Computed values

r2SCAN+rVV10 gives BiSnTe3 in P-31m a shear modulus of 12 GPa and a Young's modulus of 30 GPa.
DFT-PBEsol predicts that Fe2AsP in P21/m has a shear modulus of 121 GPa and a Young's modulus of 303 GPa.
DFT (r2SCAN) predicts that Be2IrO4 in I-42d has a shear modulus of 82 GPa and a Young's modulus of 209 GPa.
DFT (r2SCAN) predicts that calcium metasilicate-walstromite has a shear modulus of 43 GPa and a Young's modulus of 110 GPa.
DFT (r2SCAN) gives FeAsTe in P21/c a shear modulus of 99 GPa and a Young's modulus of 232 GPa.
DFT (r2SCAN) gives Fe2B7 in Pbam a shear modulus of 215 GPa and a Young's modulus of 508 GPa.
DFT (r2SCAN) predicts that Zr2Co12P7 in P-6 has a shear modulus of 120 GPa and a Young's modulus of 307 GPa.
DFT (r2SCAN) predicts that Fe3In in Pm-3m has a shear modulus of 37 GPa and a Young's modulus of 101 GPa.